First-principles data

SbOCl in Pnma by r2SCAN+D4 -> decomposition energy (negative if stable) 34 meV/atom
GaMg2Te2I3 in P3m1 by r2SCAN+rVV10 -> decomposition energy (negative if stable) 12 meV/atom